Computed values

1. MoSi2C3 [#186], neutral antisite C on the Si sublattice (C(Si)) (site 1 of 2), relative to the pure elements, supercell of 48 atoms: DFT-PBEsol formation enthalpy 3.68 eV
2. Fr2PtTe2 [Immm], neutral Pt vacancy, 35-atom cell, from the pure elements: DFT-HSE06 (remark: doubtful: it includes the strain energy of another functional's geometry) formation enthalpy 2.44 eV